DFT results

1. 1T-VS2, shear strain of +1.12% between the [11-20] and [0001] directions: r2SCAN+D3(BJ) lowest optical phonon at the zone centre (negative if imaginary) 137.4 cm⁻¹
2. cubic ScNbO4 (F-43m, No. 216), in the AlNbO4 lattice: SevenNet-0+D3(BJ) (machine-learned potential) lowest optical phonon at the zone centre (negative if imaginary) -265.3 cm⁻¹
3. orthorhombic NbVSe5 (Pnma, No. 62): PBEsol lowest optical phonon at the zone centre (negative if imaginary) -65.98 cm⁻¹
4. orthorhombic PbSnSeS (Pmm2, No. 25), +3% equibiaxial strain in (100): BEEF-vdW lowest optical phonon at the zone centre (negative if imaginary) -107.7 cm⁻¹
5. BeHgCdTe3 (Imm2), on the lattice of BeHgZnTe3: r²SCAN lowest optical phonon at the zone centre (negative if imaginary) 12.41 cm⁻¹
6. orthorhombic Cs2InP (Amm2, No. 38): PET-MAD-S 1.6 (machine-learned potential) lowest optical phonon at the zone centre (negative if imaginary) 37.77 cm⁻¹
7. rhombohedral BN: rev-vdW-DF2 lowest optical phonon at the zone centre (negative if imaginary) 741.0 cm⁻¹, mean lattice thermal conductivity at 300 K with a single isotope of each element 295.8 W/(m K)
8. Sr2MgS3 (P-3m1): r²SCAN lowest optical phonon at the zone centre (negative if imaginary) 90.80 cm⁻¹